## InPt₂Ba (R3̄m)
DFT (r2SCAN) results
C11: 133 GPa
C12: 70.1 GPa
C13: 27.2 GPa
C33: 90.2 GPa
C44: 17.2 GPa
C14: -0.7 GPa

## V₃O₅F (Pc)
r2SCAN+U results
C46: 2.3 GPa

## IrSiS (P2₁/c)
DFT (r2SCAN) results
density-of-states mass of conduction electrons: 2.4 m₀
effective density of states at the conduction band edge at 300 K: 9.4e+19 per cm³
energy of the next conduction band above the lowest one: 0.12 eV
hole mass: 0.42 m₀
m_h* (DOS): 1.1 m₀
VB effective density of states at 300 K: 2.8e+19 per cm³

## CuK₂Cs₄Si₂O₈ (P4₂/mnm)
DFT (r2SCAN) results
VB effective density of states at 300 K: 9.4e+20 per cm³
spacing between the uppermost valence band and the next one of like spin: 0.00 eV
splitting between the highest spin-up and highest spin-down valence states: 0.66 eV